- Sr₃Rh₄Ga₂ in C2/m: r²SCAN L* (CIELAB colour) 76, CIE 1976 a* coordinate 1, CIELAB b* (+ yellow, − blue) -2, colour coordinate C* (CIELAB) 2
- BaAu2GeS4 in I222: r²SCAN+rVV10 stiffness matrix element C11 90.0 GPa, stiffness matrix element C12 36.3 GPa, stiffness matrix element C13 22.6 GPa, stiffness matrix element C22 40.8 GPa, stiffness matrix element C23 27.3 GPa, stiffness matrix element C33 53.1 GPa
- IrB₂ in Pmmn: r²SCAN E_form -0.12 eV atom⁻¹
- C₁₆H₃₈Br₂N₂O₂ in P1̄: HSE06 computed E_g 6.45 eV
- Li₄Mn₃Sn(PO₄)₄ in Pm: r²SCAN+U nearest-neighbour P–O distance 1.52 Å, nearest-neighbour Li–O distance 2.04 Å, nearest-neighbour Mn–O distance 2.10 Å, nearest-neighbour Sn–O distance 2.23 Å
- Cu₇Zn₄Ge in P1̄: r²SCAN electron occupation of the 4p subshell per germanium atom 3.6, occupied Ge 4p band centre relative to E_F -4.46 eV
- BiMnSnO₆ in Pc: HSE06 highest Mn on-site moment magnitude within atom-centered spheres 3.35 μ_B
- YSc2MgIn4 in R-3m: r²SCAN E_form -0.43 eV atom⁻¹